SrAl2As2 in P63/mmc, #194 by DFT-r2SCAN => magnetic moment per atom 0.00 μB per atom